Computed values

B on Ga's site next to Mg on Ga's site in zinc-blende GaAs in F-43m was studied in HSE (remark: shallow levels aren't counted), where its only stable charge equals -1 e.